Calculated properties

According to r²SCAN on HSE06 geometries, an Ir substitutional on In in bixbyite indium(III) oxide (Ia-3) (charge +3, spin 3/2, on the In site with 6 O at a mean 2.18 Å, about S6 symmetry, nucleus: In with 6 O at 2.09 to 2.38 Å, 3.4 Å from the atom with the most spin, mean of 6 alike) (remark: the sign means little, as η is near 1) has a quadrupole coupling eQVzz/h of ¹¹⁵In of 194 MHz.